DFT results

[TM] ordered TiTa₀.₅Nb₀.₅Te in P4mm, No. 99 (remark: doubtful: it includes the strain energy of another functional's geometry): mixing enthalpy with respect to P4/nmm TiNbTe and P4/nmm TiTaTe = -0.216 meV/atom
[MACE-MPA-0 (machine-learned potential)] Ti4Ta3NbTe4 in I4mm (remark: doubtful: it includes the strain energy of another functional's geometry): mixing enthalpy with respect to P4/nmm TiNbTe and P4/nmm TiTaTe = -1.881 meV/atom